Simulation summary

We ran r2SCAN+rVV10 on Si2Te (Cmcm) (at 8 GPa) and found that its maximum first-shell Te–neighbour separation r_max is 2.487 Å and its ΔV/V0 is -12.85 %.
We ran DFT-PBEsol on MnTe (Cmc21) (+1.6% uniaxial strain along [100]) and found that its maximum first-shell Te–neighbour separation r_max is 2.669 Å.